A surface Hf atom (bonded to 6 O, and to N of the adsorbate; 1.1 Å below the adsorbate-free surface's top heavy atom) beside intact adsorbed aniline on monoclinic HfO₂(001) hydroxylated to 7.6 bridged OH groups/nm² (surface coverage 0.95 nm⁻²) was studied in r2SCAN+rVV10, where its d_min(Hf–O) equals 2.01 Å, its longest Hf–O bond equals 2.23 Å and its Hf–N bond length to the adsorbate equals 2.43 Å.